Ga4AlP2As3 [#119], (100) surface, 7.9 Å thick layer by DFT (PBE) (remark: doubtful: it includes the strain energy of another functional's geometry) -> specific surface energy 0.6 J/m2
InAl2PAs2 [#119], (100) surface, 10.1 Å thick layer by DFT (LDA) (remark: doubtful: it includes the strain energy of another functional's geometry) -> specific surface energy 0.8 J/m2
Pt2CuAl6 [P-3m1], (10-10) surface, 7.2 Å film by DFT (PBE) -> specific surface energy 1.5 J/m2
TiTaSi2 [#166], (11-20) surface, 3.6 Å thick layer by DFT (PBE) -> specific surface energy 1.7 J/m2
WIrO4 [#65], (010) surface, 10.1 Å thick layer by DFT (PBE) -> specific surface energy 0.9 J/m2
NaCl-type lithium bromide, (001) surface, 8.1 Å thick layer by revPBE+D3(BJ) -> specific surface energy 0.4 J/m2
HfSnO4 [#65], (100) surface, 13.7 Å thick layer by DFT (PBE) -> specific surface energy 0.9 J/m2
MnP-type NiSi [Pnma], (001) surface, 8.3 Å film by revPBE (remark: doubtful: it includes the strain energy of another functional's geometry) -> specific surface energy 1.9 J/m2